Relaxed structures from a DFT study of an As vacancy near the interface of HfO2 on GaAs(110)

They can include metastable forms and reference structures, such as a clean host or a free molecule. Learned potentials proposed many of the starting structures, and made any amorphous part.

A periodic cell (As95Ga96H8Hf78O156, charge -1), relaxed in HSE06:
433
Lattice="11.3358 12.0234 0 -11.3358 12.0234 0 -0.0142 0.5917 27.5038" pbc="T T T"
As 7.055 12.15 0.016
As -4.286 12.165 0.015
Ga -3.118 14.318 0.109
Ga 8.217 14.306 0.125
As -10.079 12.143 0.31
As 1.244 12.142 0.307
As -4.428 16.43 0.29
As 6.897 16.404 0.295
As 1.306 4.06 0.438
Ga -8.509 14.096 0.438
Ga 2.834 14.079 0.443
As 1.347 16.087 0.434
Ga -2.647 10.395 0.5
Ga 8.705 10.386 0.492
Ga -2.837 6.177 0.642
Ga -8.66 10.17 0.592
Ga 2.654 10.167 0.577
Ga -2.813 18.215 0.644
As 1.275 8.098 0.732
As -4.003 8.334 0.665
As 7.335 8.338 0.662
As 1.305 20.118 0.726
Ga 2.614 6.045 0.804
Ga 2.653 18.069 0.802
As -1.499 14.244 2.139
As -1.514 2.191 2.21
Ga 5.841 12.228 2.215
Ga -5.488 12.251 2.22
Ga 0.041 0.246 2.421
As -7.006 10.277 2.398
As 4.291 10.267 2.387
Ga 0.007 12.271 2.406
As -7.039 14.183 2.409
As 4.286 14.156 2.433
Ga -5.683 16.245 2.42
Ga 5.654 16.212 2.429
Ga -0.036 4.113 2.478
As 4.286 6.248 2.524
Ga -5.62 8.27 2.539
Ga 5.685 8.268 2.511
Ga -0.016 16.15 2.453
As 4.331 18.259 2.518
As -1.397 6.164 2.58
As -1.406 10.284 2.594
As -1.352 18.216 2.575
As -1.36 22.297 2.567
Ga -0.11 8.239 2.718
Ga -0.023 20.276 2.743
Ga -2.794 14.212 4.231
Ga 8.518 14.2 4.32
As 1.462 4.186 4.421
Ga 2.83 10.271 4.415
As 7.078 12.215 4.362
As -9.875 12.266 4.449
As -4.255 12.264 4.37
Ga -8.4 14.217 4.446
As -4.26 16.204 4.415
As 1.46 16.21 4.41
As 7.075 16.191 4.435
Ga -2.877 6.184 4.532
Ga 2.792 6.26 4.508
As -4.233 8.234 4.54
As 7.1 8.227 4.498
Ga 8.503 10.244 4.516
Ga -8.324 10.347 4.516
As 1.385 12.258 4.454
Ga 2.891 14.199 4.463
Ga -2.865 18.206 4.499
Ga 2.864 18.242 4.506
As 1.376 8.282 4.62
Ga -2.858 10.284 4.579
As 1.554 20.319 4.597
As -1.441 14.237 6.283
As -1.401 2.198 6.352
Ga 0.039 4.194 6.421
As 4.229 10.246 6.436
Ga 5.676 12.223 6.38
Ga 0.004 16.215 6.391
Ga -5.702 16.29 6.432
Ga 0.043 0.21 6.472
As -1.409 6.198 6.492
As 4.235 6.264 6.478
Ga -5.67 8.274 6.534
Ga 5.658 8.253 6.476
As -6.848 10.44 6.544
Ga -0.07 12.215 6.475
As 4.259 14.217 6.485
As -7.048 14.259 6.468
Ga 5.674 16.221 6.462
As -1.389 18.24 6.45
As 4.279 18.248 6.504
Ga 0.044 20.243 6.531
As -1.377 22.245 6.493
Ga -0.128 8.305 6.617
Ga -5.238 12.587 6.639
As -1.625 10.314 6.703
Ga -3.254 13.984 7.972
As 1.483 4.171 8.402
Ga -8.417 10.229 8.442
As 7.11 12.183 8.369
Ga 8.515 14.201 8.365
As -4.265 16.216 8.401
As 1.425 16.199 8.377
Ga -2.829 18.207 8.436
Ga -2.829 6.173 8.489
Ga 2.839 6.208 8.502
As -4.261 8.163 8.524
As 1.405 8.203 8.527
As 7.091 8.206 8.463
Ga 2.8 10.227 8.453
Ga 8.543 10.187 8.5
As -9.888 12.205 8.494
As 1.36 12.207 8.493
Ga -8.42 14.178 8.493
Ga 2.813 14.176 8.473
As 7.083 16.191 8.468
Ga 2.844 18.2 8.502
As 1.48 20.232 8.507
Ga -3.215 10.392 8.82
Ga -5.219 11.788 10.098
As -1.587 14.121 10.094
As -1.349 2.189 10.339
Ga 5.661 12.167 10.342
Ga -0.077 16.11 10.289
Ga 0.083 4.184 10.381
Ga 5.64 8.21 10.445
As -6.857 13.945 10.366
Ga -5.716 16.126 10.389
As -1.417 18.178 10.431
As -1.404 6.145 10.477
As 4.266 6.171 10.507
Ga -5.725 8.141 10.48
Ga 0.017 8.138 10.544
As -1.395 10.141 10.548
As -7.091 10.169 10.483
As 4.184 10.197 10.467
Ga -0.081 12.215 10.524
As 4.214 14.146 10.488
Ga 5.617 16.153 10.454
As 4.225 18.157 10.537
Ga 0.062 20.147 10.512
As -1.334 22.17 10.504
Ga 0.043 24.213 10.531
As -4.031 12.138 12.236
As 7.279 12.168 12.201
Ga -2.847 14.267 12.159
As 1.605 4.096 12.301
Ga 8.496 14.284 12.252
As 1.426 16.128 12.279
Ga -2.969 18.215 12.335
Ga -2.952 6.192 12.382
As -4.316 16.189 12.403
As -4.318 8.201 12.482
As 7.019 8.22 12.45
Ga 8.574 10.106 12.491
Ga -8.576 10.177 12.487
Ga 2.71 10.198 12.485
Ga -8.289 14.055 12.461
As 7.022 16.194 12.452
Ga 2.983 6.117 12.634
As 1.451 8.087 12.568
Ga -2.748 10.094 12.571
As -9.932 12.207 12.616
As 1.316 12.217 12.614
Ga 2.865 14.13 12.578
Ga 2.905 18.096 12.627
As 1.451 20.111 12.558
Ga -5.67 12.059 13.92
Ga 5.67 12.083 13.923
Ga 0.06 4.447 14.127
Ga -0.046 16.486 14.145
As -1.293 2.316 14.187
As -1.36 14.335 14.155
As -1.621 6.186 14.404
Ga -0.141 8.166 14.43
As -7.192 10.199 14.429
As 4.141 10.226 14.401
As -1.682 18.253 14.388
Ga -0.159 20.199 14.407
Ga -5.721 8.198 14.511
Ga 5.635 8.237 14.501
As -6.984 14.059 14.539
Ga -5.629 16.159 14.504
Ga 5.674 16.157 14.533
Ga -0.22 12.226 14.623
Ga 11.164 12.219 14.61
As 4.326 14.059 14.552
As 4.303 6.161 14.745
As -1.512 10.165 14.723
As 4.242 18.162 14.737
As -1.519 22.214 14.669
H -2.453 14.389 15.2
H 9.026 14.4 15.31
O 1.175 5.027 15.439
O 1.117 17.038 15.434
O -4.86 11.657 15.601
O 6.467 11.678 15.599
H 6.585 8.473 15.724
H -4.794 8.397 15.759
O -4.32 16.146 15.961
O 7.008 16.14 15.966
O 0.41 8.001 16.332
O 0.399 20.026 16.306
O 0.091 0.732 16.51
O 0.082 12.77 16.512
Hf -6.965 11.935 16.607
Hf 4.363 11.939 16.608
Hf -3.008 5.603 16.73
Hf -3.01 17.633 16.722
Hf 1.575 6.248 16.821
Hf 1.574 18.264 16.797
O -2.676 7.885 17.209
O -2.675 19.921 17.206
O -2.279 3.809 17.306
Hf -1.101 9.062 17.33
O -2.268 15.839 17.292
Hf -1.097 21.089 17.319
O -4.804 6.288 17.443
Hf -4.108 11.608 17.384
Hf 7.222 11.605 17.382
O -4.8 18.324 17.434
O -8.599 10.768 17.483
O 2.731 10.768 17.482
O -8.249 13.229 17.464
O -5.471 13.22 17.456
O 3.081 13.226 17.472
O 5.859 13.218 17.465
Hf -0.944 2.327 17.637
O 3.241 7.494 17.631
Hf -0.943 14.357 17.639
Hf -4.41 14.89 17.62
Hf 6.921 14.888 17.629
O 3.241 19.515 17.628
O 2.9 4.923 17.716
O -2.799 13.334 17.699
O 8.535 13.329 17.703
O 2.896 16.94 17.7
O -5.967 10.522 17.779
O 5.365 10.518 17.769
O -2.365 10.651 17.823
O 8.972 10.655 17.812
O -6.239 15.806 17.866
O 5.094 15.806 17.873
Hf 4.641 5.947 18.007
Hf 4.636 17.967 18.013
O 0.253 5.549 18.061
Hf -10.032 12.209 18.058
Hf 1.297 12.211 18.06
O 0.264 17.586 18.062
O 1.082 2.472 18.208
O 1.083 14.497 18.211
Hf -8.125 15.053 18.389
Hf 3.207 15.052 18.39
Hf -7.634 9.303 18.472
Hf 3.7 9.306 18.473
O -2.611 5.947 18.734
O 0.057 10.433 18.677
O -2.609 17.977 18.728
O 0.064 22.454 18.666
Hf -3.912 7.563 18.921
Hf -3.909 19.592 18.918
O -0.712 7.947 19.067
O -0.516 12.974 19.131
O 10.819 12.97 19.128
O -0.713 19.978 19.057
O -6.06 7.753 19.229
O 5.279 7.756 19.227
O -4.078 11.796 19.492
O 7.251 11.794 19.488
Hf -0.784 5.938 19.642
Hf -2.007 11.713 19.593
Hf 9.323 11.715 19.588
Hf -0.782 17.968 19.638
O -0.918 3.472 19.677
O -4.177 15.25 19.661
O 7.155 15.249 19.668
O -0.916 15.5 19.674
O 2.15 9.086 19.865
O -3.674 9.271 19.872
O 7.667 9.277 19.872
O 2.153 21.109 19.863
O -9.398 12.716 19.986
O 1.936 12.715 19.988
O -6.995 14.178 20.048
O -6.42 17.262 19.986
O 4.904 17.262 19.992
O 2.251 3.76 20.055
O 4.339 14.177 20.053
O 2.25 15.785 20.055
O -7.128 10.361 20.216
O 4.208 10.362 20.215
Hf 0.719 2.423 20.433
Hf 0.158 9.168 20.374
Hf 0.719 14.448 20.435
Hf 0.16 21.195 20.367
Hf -5.059 10.487 20.646
Hf 6.277 10.485 20.65
O -4.088 6.817 20.823
O -4.086 18.848 20.821
Hf -2.559 3.404 20.931
Hf -2.557 15.43 20.927
O -2.393 13.288 20.975
O 8.939 13.285 20.974
Hf -5.807 15.489 20.969
Hf 5.526 15.488 20.975
O 0.668 18.41 21.049
O 0.667 6.385 21.051
O -1.218 10.61 21.082
O -1.216 22.635 21.075
O -1.933 5.295 21.23
Hf -7.845 12.627 21.249
Hf 3.49 12.626 21.249
O -1.932 17.322 21.225
Hf 5.261 6.813 21.252
Hf 5.26 18.838 21.255
O 3.291 7.074 21.451
O 3.29 19.1 21.456
Hf 2.264 5.17 21.569
O -5.916 12.113 21.613
O 5.42 12.11 21.615
Hf 2.266 17.195 21.567
O -1.283 8.059 21.692
Hf -8.215 9.173 21.742
Hf 3.119 9.17 21.742
O -1.281 20.083 21.686
O -6.051 8.835 21.882
O 5.284 8.834 21.881
O 0.164 1.296 22.085
O 0.897 3.7 22.116
O 0.166 13.319 22.087
O 0.901 15.723 22.119
O -4.117 16.363 22.115
O 7.218 16.36 22.122
O 1.139 8.925 22.23
O -7.228 16.306 22.25
O 1.139 20.953 22.226
O -3.811 10.854 22.342
O 7.528 10.856 22.341
O 4.105 16.301 22.254
Hf -3.164 6.266 22.582
O -8.28 11.07 22.565
O 3.054 11.068 22.563
O -8.443 13.899 22.595
O 2.892 13.895 22.599
Hf -3.161 18.293 22.577
Hf -2.14 9.587 22.746
O -5.409 14.349 22.714
O 5.927 14.345 22.717
Hf -2.136 21.61 22.742
O -2.021 2.994 22.855
Hf -1.665 12.934 22.869
Hf 9.67 12.93 22.866
O -2.02 15.023 22.852
Hf 0.194 7.257 23.068
Hf 0.2 19.282 23.063
O -5.461 6.516 23.178
O -5.461 18.543 23.176
O -3.593 8.274 23.332
O -3.591 20.3 23.332
O 1.776 5.905 23.386
Hf -5.078 12.28 23.403
Hf 6.258 12.279 23.405
O 1.777 17.928 23.383
O -1.354 6.067 23.625
O -1.349 18.094 23.619
Hf 0.952 2.42 23.745
Hf 0.956 14.442 23.747
O -1.311 11.157 23.802
O -1.304 23.178 23.797
Hf -5.53 8.658 23.913
Hf 5.805 8.656 23.911
O -7.803 8.854 23.954
O 3.526 8.85 23.954
O -3.426 13.171 24.041
O 7.911 13.166 24.044
Hf -7.111 15.073 23.969
Hf 4.224 15.068 23.972
Hf -3.737 15.215 24.01
Hf 7.6 15.211 24.018
O -1.086 8.612 24.188
O -1.078 20.635 24.184
O -5.795 10.613 24.304
O 5.538 10.61 24.302
O -3.525 5.327 24.482
O -6.743 12.983 24.486
O 4.592 12.979 24.488
O -3.525 17.356 24.474
O -0.617 1.454 24.611
Hf -7.917 11.385 24.559
Hf 3.416 11.381 24.556
O -0.616 13.48 24.612
O -9.615 12.444 24.67
O 1.718 12.438 24.672
O 2.421 3.233 24.832
O 4.006 5.051 24.798
O 2.423 15.254 24.839
O 4.009 17.071 24.794
O 0.18 4.242 24.901
O 0.183 16.27 24.906
O -5.414 15.572 25.014
O 5.922 15.567 25.017
O 0.875 7.291 25.172
Hf -5.516 17.715 25.197
Hf 5.819 17.713 25.199
O 0.889 19.319 25.169
Hf 2.028 5.263 25.294
O 0.946 9.882 25.344
Hf 2.033 17.289 25.292
O 0.959 21.91 25.34
Hf -1.522 5.103 25.387
Hf -0.035 11.681 25.408
Hf -1.522 17.13 25.378
Hf -0.029 23.705 25.404
O -5.631 7.629 25.559
O 5.697 7.631 25.558
Hf 2.537 8.551 25.679
Hf 2.551 20.579 25.682
O -2.521 3.388 25.794
O -2.524 15.416 25.781
Hf -0.614 8.589 26.095
Hf -0.598 20.612 26.088
O -7.916 10.333 26.318
O 3.407 10.326 26.314
O 3.101 6.786 26.427
O 3.12 18.811 26.419
O -1.607 6.798 26.575
O -1.332 10.446 26.612
O -1.593 18.825 26.568
O -1.324 22.465 26.602
H 3.887 14.639 26.796
H -7.465 14.671 26.782
H -4.926 8.88 26.981
H 6.438 8.878 26.958

A periodic cell (As95Ga96H8Hf78O156, charge -2, net moment 1 μB), relaxed in HSE06:
433
Lattice="11.3358 12.0234 0 -11.3358 12.0234 0 -0.0142 0.5917 27.5038" pbc="T T T"
As 7.045 12.141 0.012
As -4.299 12.146 0.073
Ga -3.129 14.301 0.14
Ga 8.21 14.299 0.12
As -10.085 12.131 0.308
As 1.221 12.129 0.32
As -4.445 16.405 0.293
As 6.887 16.396 0.29
As 1.322 4.04 0.441
As 1.296 16.066 0.442
Ga -2.65 10.372 0.504
Ga 8.695 10.376 0.488
Ga -8.498 14.071 0.451
Ga 2.807 14.071 0.451
Ga -2.84 6.162 0.64
Ga -8.665 10.161 0.582
Ga 2.641 10.157 0.583
Ga -2.837 18.194 0.641
As 1.268 8.082 0.727
As -4.014 8.314 0.666
As 7.325 8.325 0.665
As 1.288 20.111 0.722
Ga 2.617 6.033 0.805
Ga 2.613 18.049 0.806
As -1.522 2.176 2.204
Ga 5.83 12.214 2.215
As -1.551 14.197 2.24
Ga -5.483 12.217 2.303
Ga 0.028 0.229 2.419
As -7.026 10.246 2.398
As 4.284 10.25 2.391
Ga -0.009 12.25 2.43
As -7.04 14.148 2.439
As 4.27 14.141 2.435
Ga -5.683 16.207 2.435
Ga 5.642 16.194 2.426
Ga -0.029 4.088 2.476
As 4.3 6.219 2.52
Ga -5.647 8.235 2.534
Ga 5.683 8.25 2.523
Ga -0.047 16.102 2.488
As 4.297 18.226 2.521
As -1.395 6.138 2.575
As -1.41 10.253 2.595
As -1.391 18.167 2.575
As -1.375 22.276 2.564
Ga -0.105 8.209 2.725
Ga -0.079 20.226 2.72
Ga 8.513 14.183 4.321
As 1.462 4.156 4.426
Ga -8.446 10.249 4.446
Ga 2.832 10.251 4.43
As -9.898 12.24 4.448
As 7.072 12.197 4.36
Ga -2.842 14.168 4.377
As -4.27 16.176 4.441
As 1.425 16.168 4.448
As 7.066 16.17 4.43
Ga -2.877 6.157 4.526
Ga 2.833 6.204 4.516
As -4.246 8.197 4.525
As 7.096 8.204 4.511
Ga 8.496 10.225 4.523
As -4.303 12.201 4.513
As 1.378 12.239 4.471
Ga -8.405 14.186 4.479
Ga 2.883 14.177 4.472
Ga -2.875 18.178 4.524
Ga 2.835 18.196 4.519
As 1.428 8.224 4.591
Ga -2.865 10.236 4.576
As 1.473 20.24 4.574
As -1.406 2.18 6.351
Ga 0.028 4.179 6.421
As 4.238 10.214 6.442
Ga 5.679 12.197 6.386
Ga -0.029 16.167 6.448
Ga 0.038 0.192 6.49
As -1.411 6.175 6.482
As 4.267 6.193 6.501
Ga -5.668 8.198 6.523
Ga 5.66 8.211 6.497
As -7.092 10.199 6.497
Ga -0.06 12.21 6.508
As -7.082 14.217 6.528
As -1.506 14.195 6.453
As 4.257 14.187 6.489
Ga -5.656 16.205 6.482
Ga 5.67 16.187 6.464
As -1.409 18.21 6.48
As 4.266 18.201 6.506
As -1.387 22.229 6.5
Ga -0.048 8.228 6.578
As -1.499 10.217 6.608
Ga -5.665 12.212 6.637
Ga 0.016 20.213 6.551
As 1.455 4.185 8.402
As 7.111 12.184 8.375
Ga 8.517 14.194 8.371
As 1.449 16.209 8.401
Ga -2.838 6.149 8.481
Ga 2.857 6.189 8.521
As -4.27 8.115 8.523
As 1.438 8.181 8.522
As 7.089 8.233 8.489
Ga 2.816 10.213 8.463
Ga 8.547 10.197 8.518
As -9.896 12.204 8.503
As 1.389 12.201 8.506
Ga -2.994 14.208 8.495
Ga 2.824 14.181 8.49
As 7.08 16.171 8.467
As -4.271 16.289 8.49
Ga -2.835 18.246 8.478
Ga 2.856 18.209 8.528
As 1.439 20.204 8.53
Ga -8.467 10.185 8.557
Ga -8.451 14.209 8.578
Ga -2.961 10.173 8.663
Ga -4.34 12.192 9.127
As -1.349 2.199 10.345
Ga 0.07 4.204 10.389
As -6.972 10.399 10.434
Ga 5.667 12.186 10.351
As -6.882 13.975 10.402
As -1.345 14.257 10.362
Ga -5.792 16.146 10.444
Ga 0.072 16.229 10.399
As -1.407 6.164 10.47
As 4.258 6.214 10.544
Ga 5.64 8.233 10.473
Ga -5.775 8.284 10.476
As -1.309 10.114 10.538
As 4.193 10.218 10.483
Ga -11.285 12.205 10.546
As 4.23 14.171 10.499
Ga 5.614 16.196 10.458
As -1.406 18.201 10.468
As -1.327 22.186 10.52
Ga 0.072 8.12 10.557
Ga -0.014 12.202 10.553
As 4.252 18.222 10.553
Ga 0.059 20.156 10.552
As -4.099 12.163 11.884
As 7.287 12.181 12.206
As 1.569 4.129 12.324
Ga -2.869 14.231 12.25
Ga 8.497 14.304 12.254
Ga -2.965 6.235 12.365
As -4.31 8.252 12.448
Ga -8.5 10.197 12.361
Ga -8.308 14.113 12.426
As -4.309 16.194 12.415
As 1.526 16.191 12.367
As 7.03 16.219 12.447
Ga -2.965 18.212 12.363
As 7.029 8.225 12.472
Ga 8.578 10.114 12.501
Ga -2.78 10.185 12.483
Ga 2.73 10.203 12.507
As 1.47 8.095 12.594
As -9.904 12.216 12.611
As 1.355 12.222 12.646
Ga 2.895 14.142 12.595
As 1.481 20.152 12.575
Ga 2.977 6.126 12.665
Ga 2.965 18.164 12.675
Ga -5.606 12.066 13.772
Ga 5.683 12.093 13.929
Ga 0.026 4.478 14.133
As -1.295 2.324 14.192
As -1.344 14.343 14.217
Ga -0.025 16.498 14.174
As -1.645 6.219 14.4
Ga -0.162 8.194 14.414
As -7.162 10.243 14.36
As 4.162 10.23 14.418
As -1.662 18.267 14.41
Ga -0.139 20.22 14.408
Ga 5.648 8.237 14.522
Ga -5.667 8.268 14.506
As -6.937 14.041 14.479
Ga -5.618 16.157 14.501
Ga 5.694 16.183 14.53
Ga -0.21 12.223 14.626
Ga 11.186 12.227 14.577
As 4.353 14.076 14.566
As -1.543 10.191 14.687
As -1.509 22.228 14.677
As 4.315 6.16 14.772
As 4.314 18.214 14.776
H -2.364 14.377 15.337
H 9.018 14.373 15.312
O 1.149 5.035 15.453
O -4.772 11.718 15.485
O 1.132 17.051 15.47
O 6.484 11.689 15.603
H 6.592 8.475 15.75
H -4.742 8.48 15.756
O -4.308 16.149 15.969
O 7.025 16.148 15.967
O 0.41 8.017 16.317
O 0.409 20.044 16.319
O 0.093 0.746 16.5
Hf -6.967 11.982 16.521
O 0.094 12.761 16.519
Hf 4.371 11.954 16.61
Hf -2.997 5.612 16.724
Hf -3.004 17.632 16.729
Hf 1.575 6.265 16.815
Hf 1.573 18.289 16.82
O -2.665 7.894 17.206
O -2.671 19.932 17.215
O -2.265 3.82 17.305
Hf -1.095 9.079 17.31
Hf -4.113 11.598 17.299
O -2.271 15.842 17.318
Hf -1.095 21.102 17.315
O -4.788 6.301 17.437
O -8.6 10.794 17.441
Hf 7.226 11.613 17.387
O -5.458 13.216 17.399
O -8.245 13.252 17.427
O -4.793 18.329 17.439
O 2.742 10.778 17.481
O 3.088 13.237 17.477
O 5.867 13.227 17.472
Hf -0.937 2.332 17.619
O 3.245 7.505 17.632
Hf -0.94 14.353 17.625
Hf -4.404 14.888 17.615
Hf 6.928 14.899 17.626
O 3.248 19.541 17.625
O 2.902 4.931 17.71
O -5.964 10.534 17.669
O -2.789 13.328 17.708
O 8.542 13.337 17.708
O 2.901 16.962 17.716
O 5.373 10.529 17.776
O -2.372 10.654 17.804
O 8.973 10.662 17.817
O -6.234 15.807 17.861
O 5.1 15.816 17.865
Hf 4.643 5.955 17.993
Hf -10.022 12.226 18.036
Hf 4.644 17.989 17.989
O 0.267 5.572 18.073
Hf 1.303 12.213 18.062
O 0.267 17.597 18.081
O 1.088 2.487 18.199
O 1.085 14.504 18.211
Hf -7.62 9.343 18.426
Hf -8.122 15.063 18.379
Hf 3.212 15.068 18.387
Hf 3.706 9.316 18.471
O -2.603 5.958 18.733
O 0.068 10.44 18.653
O -2.605 17.988 18.736
O 0.062 22.474 18.663
Hf -3.897 7.575 18.912
Hf -3.905 19.598 18.918
O -0.507 0.963 19.122
O -0.707 7.965 19.059
O -0.518 12.98 19.13
O -0.701 19.991 19.058
O -6.045 7.765 19.215
O 5.281 7.763 19.227
O -4.105 11.793 19.445
O 7.261 11.8 19.495
Hf -0.781 5.957 19.644
Hf -2.038 11.734 19.56
Hf 9.336 11.729 19.58
Hf -0.784 17.983 19.65
O -0.909 3.486 19.68
O -4.179 15.254 19.66
O 7.16 15.257 19.666
O -0.913 15.508 19.684
O 2.161 21.141 19.844
O 2.152 9.1 19.862
O -3.659 9.278 19.881
O 7.669 9.278 19.881
O -9.386 12.727 19.968
O 1.936 12.716 19.992
O -6.986 14.183 20.04
O -6.422 17.267 19.983
O 4.91 17.268 19.985
O 2.257 3.764 20.053
O 4.342 14.183 20.053
O 2.254 15.789 20.055
O -7.1 10.375 20.17
O 4.211 10.369 20.216
Hf 0.723 2.431 20.423
Hf 0.155 9.193 20.361
Hf 0.718 14.453 20.429
Hf 0.166 21.215 20.359
Hf -5.045 10.501 20.636
Hf 6.281 10.492 20.648
O -4.082 6.824 20.816
O -4.085 18.85 20.824
Hf -2.552 3.411 20.925
Hf -2.558 15.433 20.924
O -2.415 13.293 20.966
O 8.946 13.294 20.969
Hf -5.804 15.497 20.966
Hf 5.529 15.498 20.97
O 0.669 6.382 21.059
O -1.23 10.628 21.058
O 0.67 18.407 21.06
O -1.216 22.646 21.073
O -1.934 5.304 21.229
Hf 5.262 6.82 21.244
Hf -7.838 12.637 21.235
Hf 3.493 12.629 21.246
O -1.934 17.326 21.233
Hf 5.264 18.853 21.23
O 3.291 19.104 21.443
O 3.29 7.079 21.451
Hf 2.269 5.171 21.568
O -5.913 12.116 21.609
O 5.421 12.113 21.618
Hf 2.271 17.195 21.568
O -1.278 8.066 21.676
Hf -8.213 9.178 21.71
Hf 3.117 9.175 21.738
O -1.276 20.089 21.678
O -6.058 8.847 21.871
O 5.282 8.839 21.883
O 0.167 1.297 22.076
O 0.904 3.7 22.116
O 0.156 13.322 22.08
O 0.905 15.723 22.119
O -4.119 16.363 22.118
O 7.219 16.362 22.118
O 1.135 8.932 22.222
O 1.147 20.952 22.213
O -3.799 10.875 22.333
O 7.527 10.857 22.344
O -7.228 16.303 22.252
O 4.103 16.296 22.253
O -8.274 11.069 22.537
Hf -3.169 6.268 22.576
O 3.054 11.07 22.561
O -8.442 13.899 22.589
O 2.889 13.891 22.6
Hf -3.166 18.29 22.581
Hf -2.141 9.591 22.727
O -5.407 14.347 22.713
O 5.928 14.346 22.715
Hf -2.138 21.611 22.735
O -2.024 15.017 22.85
O -2.019 2.998 22.852
Hf -1.672 12.926 22.853
Hf 9.673 12.933 22.86
Hf 0.195 7.259 23.057
Hf 0.199 19.283 23.057
O -5.466 6.52 23.163
O -5.462 18.542 23.173
O -3.6 8.283 23.32
O -3.593 20.301 23.333
O 1.78 5.908 23.386
Hf -5.078 12.282 23.399
Hf 6.258 12.277 23.407
O 1.782 17.93 23.386
O -1.356 6.072 23.619
O -1.352 18.098 23.625
Hf 0.96 2.414 23.736
Hf 0.95 14.438 23.741
O -1.306 11.152 23.788
O -1.304 23.179 23.791
Hf -5.54 8.653 23.902
Hf 5.803 8.653 23.911
O -7.812 8.868 23.951
O 3.522 8.856 23.956
O -3.426 13.166 24.047
O 7.913 13.168 24.039
Hf -7.11 15.066 23.966
Hf 4.221 15.064 23.968
Hf -3.733 15.209 24.017
Hf 7.596 15.211 24.008
O -1.092 8.612 24.176
O -1.079 20.639 24.177
O -5.79 10.609 24.295
O 5.539 10.608 24.306
O -3.531 5.329 24.475
Hf -7.917 11.363 24.541
O -6.75 12.971 24.478
O 4.589 12.976 24.488
O -3.526 17.349 24.479
O -0.61 1.452 24.605
Hf 3.414 11.377 24.556
O -0.623 13.473 24.603
O -9.613 12.426 24.656
O 1.713 12.432 24.674
O 2.423 3.224 24.834
O 4.006 5.045 24.798
O 2.419 15.248 24.836
O 4.003 17.066 24.794
O 0.181 4.241 24.897
O 0.177 16.262 24.896
O -5.415 15.564 25.013
O 5.919 15.565 25.012
O 0.87 7.289 25.166
Hf -5.519 17.709 25.195
Hf 5.814 17.709 25.19
O 0.878 19.312 25.166
Hf 2.027 5.258 25.291
O 0.937 9.878 25.342
Hf 2.025 17.279 25.291
O 0.954 21.901 25.338
Hf -1.524 5.099 25.375
Hf -0.043 11.678 25.402
Hf -1.524 17.124 25.383
Hf -0.029 23.699 25.397
O -5.65 7.625 25.549
O 5.695 7.624 25.557
Hf 2.529 8.549 25.679
Hf 2.543 20.568 25.679
O -2.526 3.387 25.787
O -2.526 15.411 25.797
Hf -0.622 8.583 26.083
Hf -0.608 20.605 26.084
O -7.923 10.322 26.311
O 3.397 10.325 26.317
O 3.096 6.781 26.424
O 3.098 18.795 26.425
O -1.611 6.789 26.567
O -1.345 10.438 26.602
O -1.607 18.821 26.569
O -1.332 22.461 26.595
H -7.454 14.647 26.796
H 3.857 14.637 26.801
H -4.925 8.858 26.972
H 6.419 8.869 26.968
